First-principles data

Calculations on PdAs$_2$ (I4/mmm, #139) with PBE+D3(BJ) yield a min. optical phonon freq. at Γ (imag. as negative) of 23.57 cm⁻¹.